diffusion of the Ru self-interstitial along the coincidence interface of RuAl(110) with N-terminated TiN(111) (13:21 lattice match, 11.3° rotation, strains of 1.7% and -1.2% in TiN) was studied in DFT (PBEsol) (remark: the same calculation in r2SCAN missed its lab check; an idealized interface; metastable, as the host can rebuild around the defect), where its segregation energy from the same defect in bulk RuAl (negative if bound) equals -1.86 eV.
diffusion of the interstitial O along the Σ9 (221)[1-10] symmetric tilt grain boundary in CsCl-type RuAl was studied in RPBE (remark: not checked against measurements), where its segregation energy from the same defect in bulk RuAl (negative if bound) equals -1.28 eV.
diffusion of the Al vacancy along the coincidence interface of RuAl(110) with O-terminated α-quartz SiO2(0001) (10:6 lattice match, 0° rotation, strains of 1.1% and -1% in SiO2) was studied in RPBE (remark: the same calculation in r2SCAN missed its lab check; an idealized interface; may depend on the cell's width; not relaxed in its magnetic state; the interface was relaxed in a higher electronic state), where its segregation energy from the same defect in bulk RuAl (negative if bound) equals -2.45 eV.